crystal; space group; system; method; remark; quadrupole coupling eQVzz/h of ⁶⁹Ga [MHz]; net spin on the atom (in its Voronoi cell) [electrons]
wurtzite GaN; P6_3mc; Rh_i, charge 0, spin 1/2, about C1 symmetry, nucleus: Ga with 4 N at 1.85 to 1.95 Å, 3.52 Å from the atom with the most spin; PBEsol on HSE06 geometries; -; -15.6; 0.015
beta-Ga2O3; -; nearest-neighbor Sn_Ga–O_i pair, charge 0, spin 1/2, on the Ga site with 6 O at a mean 2.00 Å, about C1 symmetry, nucleus: Ga with 6 O at 1.93 to 2.10 Å, 2.77 Å from the atom with the most spin; PBEsol on HSE06 geometries; this charge is never the stable one; 15.0; -0.002